Calculated properties

Task: estimate the r2SCAN with semicore states result for a Zn atom (bonded to 4 O at 1.89 to 2.15 Å) in amorphous In-Ga-Zn-O (In:Ga:Zn = 1:1:4) (undefected host, quenched structure no. 3) (remark: such values missed their lab check; a learned potential made the glass).
Answer: quadrupole coupling C_Q of ⁶⁷Zn -25.4 MHz

Task: estimate the r2SCAN meta-GGA result for a Zn atom (bonded to 5 O at 2.02 to 2.10 Å) in melt-quenched amorphous InGaZnO$_4$ (quench rate 3 K/ps) (undefected host, quenched structure no. 3) (remark: such values missed their lab check; a learned potential made the glass).
Answer: quadrupole coupling C_Q of ⁶⁷Zn 14.4 MHz and field-gradient asymmetry η 0.41

Q: What does LAK on r2SCAN geometries give for a Zn atom (bonded to 4 O at 1.95 to 2.02 Å) in In-Zn-O in the amorphous phase (In:Zn at. ratio 1:2) (undefected host, quenched structure no. 1) (remark: such values missed their lab check; a learned potential made the glass)?
A: The quadrupole coupling C_Q of ⁶⁷Zn is 15.7 MHz.

Q: What does r2SCAN meta-GGA give for a Zn atom (bonded to 3 O; to 4 O without the defect; 1.79 Å from the defect) at an O vacancy (charge 0; the missing O was bonded to 3 In and 1 Zn; nearest metals Zn at 1.8 Å, In at 1.9 Å, In at 2.1 Å, In at 2.2 Å and In at 3.6 Å) in amorphous In-Ga-Zn-O (In:Ga:Zn = 2:1:1) (remark: such values missed their lab check; a learned potential made the glass; includes a lasting rearrangement of the glass)?
A: The quadrupole coupling C_Q of ⁶⁷Zn is -18.7 MHz and the field-gradient asymmetry η is 0.60.

Q: What does HSE06 on r2SCAN geometries give for a Zn atom (bonded to 4 O; 3.33 Å from the defect) at interstitial H (charge -1; as H on metal; nearest metals Zn at 1.7 Å, In at 1.8 Å, In at 2.7 Å, Zn at 3.3 Å and In at 3.4 Å) in amorphous In-Ga-Zn-O (In:Ga:Zn = 1:3:6) (remark: such values missed their lab check; a learned potential made the glass; usually not the lowest form at this charge)?
A: The quadrupole coupling C_Q of ⁶⁷Zn is 32.1 MHz.

Task: estimate the r2SCAN meta-GGA result for a Zn atom (bonded to 5 O at 1.96 to 2.45 Å) in In-Zn-O in the amorphous phase (In:Zn at. ratio 1:3) (undefected host, quenched structure no. 2) (remark: such values missed their lab check; a learned potential made the glass).
Answer: quadrupole coupling C_Q of ⁶⁷Zn 17.4 MHz and field-gradient asymmetry η 0.74

Task: estimate the r2SCAN meta-GGA result for a Zn atom (bonded to 4 O; to 5 O without the defect; 2.36 Å from the defect) at an O vacancy holding two H (charge 0; as two H on metals; the missing O was bonded to 1 In, 1 Ga and 2 Zn; nearest metals In at 1.9 Å, Zn at 2.4 Å, Zn at 2.4 Å, Ga at 2.7 Å and Zn at 3.4 Å) in amorphous In-Ga-Zn-O (In:Ga:Zn = 1:1:2) (remark: such values missed their lab check; a learned potential made the glass; includes a lasting rearrangement of the glass).
Answer: quadrupole coupling C_Q of ⁶⁷Zn -22.7 MHz and field-gradient asymmetry η 0.18

Task: estimate the r2SCAN meta-GGA result for a Zn atom (bonded to 5 O; 3.82 Å from the defect) at an O vacancy holding two H (charge 0; as two H on metals; the missing O was bonded to 2 In and 1 Ga; nearest metals Ga at 1.8 Å, In at 2.1 Å, Zn at 3.0 Å, In at 3.2 Å and Zn at 3.4 Å) in amorphous In-Ga-Zn-O (In:Ga:Zn = 5:1:6) (remark: such values missed their lab check; a learned potential made the glass; includes a lasting rearrangement of the glass; the sign means little, as η is near 1).
Answer: quadrupole coupling C_Q of ⁶⁷Zn 11.5 MHz and field-gradient asymmetry η 0.96

Q: What does LAK on r2SCAN geometries give for a Zn atom (bonded to 4 O; 3.63 Å from the defect) at interstitial H (charge -1; as H on metal; nearest metals In at 1.8 Å, In at 1.9 Å, Zn at 2.9 Å, In at 3.0 Å and Zn at 3.4 Å) in In-Zn-O in the amorphous phase (In:Zn at. ratio 2:1) (remark: such values missed their lab check; a learned potential made the glass; usually not the lowest form at this charge; the sign means little, as η is near 1)?
A: The quadrupole coupling C_Q of ⁶⁷Zn is 24.4 MHz.

Q: What does LAK on r2SCAN geometries give for a Zn atom (bonded to 4 O; 2.47 Å from the defect) at an O vacancy (charge +2; the missing O was bonded to 1 Ga and 3 Zn; nearest metals Zn at 2.0 Å, Zn at 2.3 Å, Zn at 2.5 Å, Ga at 3.2 Å and Ga at 3.2 Å) in Ga-Zn-O in the amorphous phase (Ga:Zn at. ratio 1:1) (remark: such values missed their lab check; a learned potential made the glass; includes a lasting rearrangement of the glass)?
A: The quadrupole coupling C_Q of ⁶⁷Zn is 33.4 MHz.

Task: estimate the r2SCAN meta-GGA result for a Zn atom (bonded to 4 O; to 5 O without the defect; 2.74 Å from the defect) at an O vacancy holding one H (charge -1; as H on metal; the missing O was bonded to 2 In, 1 Ga and 1 Zn; nearest metals In at 1.8 Å, In at 1.9 Å, In at 2.7 Å, In at 3.3 Å and Ga at 3.6 Å) in amorphous In-Ga-Zn-O (In:Ga:Zn = 5:1:3) (remark: such values missed their lab check; a learned potential made the glass; it may ionize in a larger cell; metals trap two of the electrons, and in HSE06 such forms are almost never as stable as charge +1; the sign means little, as η is near 1).
Answer: quadrupole coupling C_Q of ⁶⁷Zn -20.0 MHz and field-gradient asymmetry η 0.90

Task: estimate the HSE06 on r2SCAN geometries result for a Zn atom (bonded to 4 O at 1.98 to 2.08 Å) in amorphous In-Ga-Zn-O (In:Ga:Zn = 2:1:3) (undefected host, quenched structure no. 1) (remark: such values missed their lab check; a learned potential made the glass).
Answer: quadrupole coupling C_Q of ⁶⁷Zn 17.3 MHz

Q: What does HSE06 on r2SCAN geometries give for a Zn atom (bonded to 4 O at 1.92 to 2.05 Å) (the higher in coupling of 2 such) in In-Zn-O in the amorphous phase (In:Zn at. ratio 1:1) (undefected host, quenched structure no. 2) (remark: such values missed their lab check; a learned potential made the glass)?
A: The quadrupole coupling C_Q of ⁶⁷Zn is 24.4 MHz.

Task: estimate the LAK on r2SCAN geometries result for a Zn atom (bonded to 5 O; 3.57 Å from the defect) at an O vacancy holding one H (charge +1; as H on metal; the missing O was bonded to 4 Zn; nearest metals Zn at 1.7 Å, Zn at 2.1 Å, Zn at 2.7 Å, Zn at 2.7 Å and Ga at 3.2 Å) in Ga-Zn-O in the amorphous phase (Ga:Zn at. ratio 1:5) (remark: such values missed their lab check; a learned potential made the glass).
Answer: quadrupole coupling C_Q of ⁶⁷Zn -18.6 MHz